DFT results

| formula | symmetry | system | observed | functional | remark | electron band mass [m₀] |
|---|---|---|---|---|---|---|
| Hf1 O6 Sn1 Sr2 | P4/mbm | - | - | r2SCAN | - | 0.38 |
| ordered SrHf$_{0.5}$Zr$_{0.5}$O$_{3}$ | Pmm2 | under 6 GPa pressure | - | PBEsol | - | 0.54 |
| ordered Ge$_{0.25}$Si$_{0.75}$O$_{2}$ | P2/m | -1% isotropic strain within the (001) plane | - | PBEsol | - | 0.46 |
| ordered In$_{0.75}$Al$_{0.25}$P | P$\bar{4}$3m | under biaxial strain of +2.4% in the (001) plane, other dimensions fixed | - | WC | - | 0.08 |
| rutile SnO2 | P42/mnm | - | electron mass 0.3 m_e (density-of-states) | PBE | - | 0.16 |
| ordered Sr$_{0.5}$Ca$_{0.5}$TiO$_{3}$ | I$\bar{4}$2m | +1.6% isotropic strain within the (001) plane | - | WC | doubtful | 1.40 |
| ordered Ti$_{0.5}$Zr$_{0.5}$O$_{2}$ | R$\bar{3}$m | under 9 GPa pressure | - | LAK | - | 1.07 |
| B1 Ga2 P3 | Imm2 | under 20 GPa pressure | - | PBE+D4 | - | 0.31 |
| Ba2 O9 Sr1 Ti3 | Cmmm | +1.2% [100] uniaxial strain | - | r2SCAN | - | 0.63 |
| ordered Sn$_{0.25}$Ge$_{0.25}$Si$_{0.5}$O$_{2}$ | Imm2 | - | - | PBEsol | - | 0.31 |
| AlInGa2O6 | P-3m1 | -1.5% biaxial strain in the (10-10) plane | - | PBEsol | - | 0.23 |
| ordered MgSn$_{0.5}$Ge$_{0.5}$O$_{3}$ | R3 | - | - | LDA | - | 0.33 |